Simulation summary

ruthenium (0001) surface with an ordered (2×2) oxygen adlayer in hcp hollows at 1/4 monolayer coverage, reaction MoO2Cl2 → MoO2Cl* + Cl* at a full inhibitor layer of aniline (bound by aniline → C6H6N* + ½ H2; 4.0 per nm²), less one molecule per cell,, in-plane cell area 1.76 nm²
functional: r2SCAN+rVV10
remark: not checked against measurements
ΔE, separated reactants → adsorbed products: -2.88 eV

amorphous MoO<sub>3</sub>, OH coverage 4.1 nm⁻² (native MoOx model), reaction RuCp2 → C10H9Ru* + H* (by C-H scission, and then H2O leaves to the gas, taking the surface's OH with it; RuCp2 = bis(cyclopentadienyl)ruthenium), 1.46 nm² slab cell, gas phase at 10 Pa
functional: transition-state theory on HSE06-D3(BJ)//r2SCAN+rVV10
remark: r2SCAN+rVV10 missed its lab check on sticking probabilities; a lower path may exist; a spin crossing wasn't calculated; a structure isn't fully relaxed; an electron probably moves on adsorption; from a constrained structure, not a true saddle; its electronic state is in doubt; one patch of a glass that a learned potential made; the adsorbed molecule is an ion; the path was followed in a higher electronic state; with estimated vibrations
Arrhenius activation energy for reaction from the adsorbed state (250 °C): 1.91 eV
common logarithm of the forward reaction rate coefficient (per second, from the adsorbed state) at 250 °C: -6.3

disordered RuO2 layer on Ru(0001), with 3.8 OH per nm² (a model of ruthenium's native oxide), reaction [C5H7O2]* + Ru(EtCp)2 → EtCp* + [C5H7O2]Ru(EtCp)* (Ru(EtCp)2 = bis(ethylcyclopentadienyl)ruthenium) at a full inhibitor layer of acetylacetone (enol) (bound by Hacac + OH* → C5H7O2* + H2O; 2.5 per nm²), less one molecule per cell,, 1.57 nm² cell, gas at 10 Pa
functional: transition-state theory on rev-vdW-DF2//r2SCAN+rVV10
remark: not checked against measurements; from a constrained structure, not a true saddle; its electronic state is in doubt; one patch of a glass that a learned potential made; with estimated vibrations
common logarithm of the forward reaction rate coefficient (per second, from the adsorbed state) at 250 °C: -22.1

a-HfO<sub>2</sub> (6.7 OH/nm²), reaction O-H* + Hf(NO3)4 → O-Hf(NO3)3* + HNO3 at a full inhibitor layer of butanethiol (bound by BuSH + OH* → C4H9S* + H2O; 3.3 per nm²), less one molecule per cell,, in-plane cell area 1.19 nm²
functional: r2SCAN+rVV10
remark: an unconfirmed saddle; one patch of a glass that a learned potential made
Bader atomic charge of the H atom taking part in the reaction, at the transition state: 0.64 e
Bader atomic charge of the Hf atom taking part in the reaction, at the transition state: 2.73 e